With r²SCAN, we obtain for Cs2NaNF6 (Fm-3m) an electron effective mass of 1.64 mₑ.
Calculations on Cu2GeSSe2 (Cmc2_1) (+2.25% shear strain between [100] and [010]) with GGA-PBEsol yield a strain energy per atom of 0.957 meV per atom and a shear stress component of 0.684 GPa.
Calculations on V3Al (P4/mmm) with DFT-LDA (remark: doubtful: it includes the strain energy of another functional's geometry) yield a relative energy E_rel (reference: P63/mmc structure) of -64.96 meV per atom.
With GGA-PBEsol, we obtain for Cs2NaScCl6 double perovskite (Fm-3m) (on the lattice of Cs2NaTbCl6) (remark: doubtful) an electron effective mass of 3.15 mₑ.